Calculated properties

MgMnF4 (C2/c, monoclinic) by PET-OMat-S (machine-learned potential) -> cell volume per atom 12.0 Å³ per atom
Co2NiAl4 (R3m) by r2SCAN -> cell volume per atom 12.7 Å³ per atom
Mg3La2Pd2 (C2/m, monoclinic) by r2SCAN -> cell volume per atom 23.9 Å³ per atom
ordered ZrAuAl0.75Ga0.25 (P-43m, cubic) by r2SCAN -> cell volume per atom 20.7 Å³ per atom
Y2Cr2CSi2 (C2/m) by PBEsol -> cell volume per atom 15.5 Å³ per atom
Mo3Pt5 (Cmmm, orthorhombic) by EAM (force field) -> cell volume per atom 15.5 Å³ per atom
Ca3ZnN (Pm-3m) by r2SCAN -> cell volume per atom 23.1 Å³ per atom
ZrGeSi2O8 (Pm, monoclinic) by rigid-ion Morse (force field) -> cell volume per atom 9.7 Å³ per atom
HfTiRu6C (F-43m, cubic) by MS-B86bl -> cell volume per atom 13.6 Å³ per atom
SrCuBi (P63/mmc, hexagonal) by r2SCAN -> cell volume per atom 27.7 Å³ per atom
Ac2SiI2 (C2/m, monoclinic) by rev-vdW-DF2 -> cell volume per atom 40.6 Å³ per atom
LiPrGe (P-62m, hexagonal) by PET-OMat-S (machine-learned potential) -> cell volume per atom 23.1 Å³ per atom
Cs2NbCl4I2 (I4/mmm, tetragonal) by PBEsol -> cell volume per atom 33.8 Å³ per atom
CaAl4 (I4/mmm, tetragonal) by MACE-MPA-0 (machine-learned potential) -> cell volume per atom 20.8 Å³ per atom
Zr7NbNi (Fmm2) by PET-OMat-S (machine-learned potential) (remark: doubtful: it relaxed to a cell whose proportions differ from the given one's by over 8%) -> cell volume per atom 20.8 Å³ per atom
ordered Mo2As2.5P0.5 (Cm, monoclinic) by PBEsol -> cell volume per atom 16.5 Å³ per atom